DFT results

Formula & Symmetry & Case & Functional & Remark & Result \\
\hline
beta-NaFeO2-type magnesium silicon nitride(100) surface & - & 10.6 Å film & DFT (PBEsol) & - & E$_{vac}$ − E$_{VBM}$ 4.84 eV \\
Al$_{2}$GaIn$_{2}$As$_{5}$(010) surface & Cm, #8 & 6.2 Å film & DFT (LDA) & - & E$_{vac}$ − E$_{VBM}$ 5.23 eV \\
CdScInO$_{4}$ & R3m, #160 & chlorine substituting for oxygen (ClO) (next to 3 Sc), 1 in 16 & DFT (PBEsol) & doubtful: the moment doesn't fit the electron count, so bands are partly filled on this k-mesh & total spin moment per cell 0.519 μB; largest atomic spin magnetic moment 0.057 μB \\
C40 niobium disilicide(0001) surface & P6$_{4}$22, #181 & 8.8 Å film & DFT (PBE) & - & average distance from each atom to its closest neighbor 2.581 Å; height difference between the highest and lowest nuclei in the film 6.648 Å; min. internuclear distance 2.557 Å \\
gold (Au) & - & (111)-oriented film, about 13 Å thick & DFT (LDA) & - & average DOS within approximately ±0.2 eV of the Fermi level 0.270 states/eV per atom \\
SnInAu(0001) surface & R$\bar{3}$m, #166 & 22.9 Å film & PBE+D3(BJ) & - & average DOS within approximately ±0.2 eV of the Fermi level 0.391 states/eV per atom \\
Ni$_{2}$LaP$_{2}$(100) surface & I4/mmm, #139 & 4.0 Å film & SevenNet-l3i5 (machine-learned potential) & - & surface energy γ 0.98 J/m² \\
Ge$_{5}$Si(11$\bar{2}$0) surface & P3m1, #156 & 6.0 Å film, hydrogen-capped & hybrid DFT (HSE06) & - & computed smallest direct gap 2.175 eV \\